Computed values

An O atom (bonded to 2 In, 1 Ga and 1 Zn; 3.91 Å from the defect) at an O vacancy holding one H (charge -1; as H on metal; the missing O was bonded to 2 Ga and 2 Zn; nearest metals Ga at 1.8 Å, Zn at 2.5 Å, Ga at 2.9 Å, In at 3.3 Å and Zn at 3.5 Å) in low-density a-InGaZnO4 model with ρ = 5.24 g·cm⁻³ was studied in DFT (r2SCAN) (remark: such values missed their lab check; a learned potential made the glass; it may ionize in a larger cell; metals trap two of the electrons, and in HSE06 such forms are almost never as stable as charge +1; includes a lasting rearrangement of the glass), where its C_Q (e²qQ/h) of ¹⁷O equals 3.18 MHz and its asymmetry parameter η of the electric field gradient tensor equals 0.51.